First-principles data

With B3LYP-D4/C-PCM, we obtain for the third transition state in the aqueous cleavage of the Si-Si bond of Si(SiH3)2(OH)-SiH3 (a cluster model of silicon) by H2F3⁻ (3 further explicit waters, etchant at 1 mol/L, associative path; at this point: Si-F forms and 5 H transfers) a Si–Si_LG distance (LG: leaving group) of 3.977 Å and a modulus of the imaginary frequency ω_i of 764 cm-1.
Calculations on the third transition state in the aqueous cleavage of the Si-Si bond of SiH(NH2)2-SiH3 (a cluster model of silicon-rich nitride) by OH⁻ (3 further explicit waters, etchant at 1 mol/L, associative path; at this point: H transfer) with B3LYP-D4/C-PCM yield a Si–Si_LG distance (LG: leaving group) of 4.123 Å and a modulus of the imaginary frequency ω_i of 1146 cm-1.
Calculations on the second transition state in the aqueous oxidation of the Si-Si bond of SiH2(OH)-SiH(SiH3)2 (a cluster model of silicon) by H2O2 (3 further explicit waters, etchant at 1 mol/L, multistep oxidation; at this point: 2 H transfers) with B3LYP-D4/C-PCM yield a Si–Si_LG distance (LG: leaving group) of 2.359 Å and a modulus of the imaginary frequency ω_i of 454 cm-1.
Calculations on gaseous Si(SiCl3)(OMe)3 with PBE0-D3(BJ) yield a Si-Si distance (centre to ligand) of 2.352 Å, a Si-L bond length (L bound through O) of 1.620 Å, an IAO partial charge of the central Si atom of 1.48 e and a net Bader charge on the Si center of 3.00 e.
With B3LYP-D4/C-PCM, we obtain for the intermediate in the aqueous cleavage of the Si-Si bond of Si(OH)3-SiH3 (a cluster model of silicon) by HF2⁻ (no further explicit waters, etchant at 1 mol/L, associative path; at this point: adduct) a Si–Si_LG distance (LG: leaving group) of 2.356 Å, a new Si–F bond length of 1.776 Å and a new bond–leaving group bond angle of 87 °.
With B3LYP-D4/C-PCM, we obtain for the first transition state in the aqueous oxidation of the Si-Si bond of Si(OH)2F-SiH3 (a cluster model of silicon) by HO2⁻ (3 further explicit waters, etchant at 1 mol/L, multistep oxidation; at this point: Si-O forms) a Si–Si_LG distance (LG: leaving group) of 2.329 Å, a modulus of the imaginary frequency ω_i of 75 cm-1, a length of the partially formed Si-O bond of 2.421 Å and an angle θ between the incipient bond and the bond to the leaving group (LG) of 74 °.
With B3LYP-D4/C-PCM, we obtain for the intermediate in the aqueous oxidation of the Si-Si bond of SiH2(OH)-Si(GeH3)3 (a cluster model of SiGe) by peracetic acid (3 further explicit waters, etchant at 1 mol/L, multistep oxidation; at this point: adduct) a Si–Si_LG distance (LG: leaving group) of 2.384 Å.
With B3LYP-D4/C-PCM, we obtain for the first transition state in the aqueous cleavage of the Si-Si bond of SiH2(OH)-SiH2PH2 (a cluster model of phosphorus-doped silicon) by HF2⁻ (3 further explicit waters, etchant at 1 mol/L, associative path; at this point: Si-F forms and 2 H transfers) a Si–Si_LG distance (LG: leaving group) of 2.345 Å, a modulus of the imaginary frequency ω_i of 149 cm-1, a length of the partially formed Si-F bond of 2.259 Å and an angle θ between the incipient bond and the bond to the leaving group (LG) of 76 °.
Calculations on the first intermediate in the aqueous cleavage of the Si-Si bond of Si(OH)-Si across the dimer of a nine-atom cage cut from Si(100) and capped with H (a cluster model of silicon) by HF (3 further explicit waters, etchant at 1 mol/L, associative path; at this point: adduct) with B3LYP-D4/C-PCM yield a Si–Si_LG distance (LG: leaving group) of 2.389 Å, a new Si–F bond length of 1.879 Å and a new bond–leaving group bond angle of 86 °.
Calculations on the second transition state in the aqueous oxidation of the Si-Si bond of SiH2-Si on an edge of a ten-atom cage cut from silicon and capped with H, as on a (100) face (a cluster model of silicon) by H2O2 (3 further explicit waters, etchant at 1 mol/L, multistep oxidation; at this point: Si-O forms, Si-Si breaks and O-O breaks) with B3LYP-D4/C-PCM yield a Si–Si_LG distance (LG: leaving group) of 2.403 Å, a modulus of the imaginary frequency ω_i of 262 cm-1, a length of the partially formed Si-O bond of 2.663 Å and an angle θ between the incipient bond and the bond to the leaving group (LG) of 43 °.
With B3LYP-D4/C-PCM, we obtain for the first transition state in the aqueous cleavage of the Si-Si bond of Si(GeH3)(SiH3)(OH)-SiH3 (a cluster model of SiGe) by HF (3 further explicit waters, etchant at 1 mol/L, associative path; at this point: Si-F forms and 2 H transfers) a Si–Si_LG distance (LG: leaving group) of 2.346 Å, a modulus of the imaginary frequency ω_i of 286 cm-1, a length of the partially formed Si-F bond of 1.896 Å and an angle θ between the incipient bond and the bond to the leaving group (LG) of 90 °.
Calculations on the first transition state in the aqueous cleavage of the Si-Si bond of Si(OH)3-SiH2OH (a cluster model of silicon) by F⁻ (3 further explicit waters, etchant at 1 mol/L, associative path; at this point: Si-F forms) with B3LYP-D4/C-PCM yield a Si–Si_LG distance (LG: leaving group) of 2.324 Å, a modulus of the imaginary frequency ω_i of 118 cm-1, a length of the partially formed Si-F bond of 2.282 Å and an angle θ between the incipient bond and the bond to the leaving group (LG) of 71 °.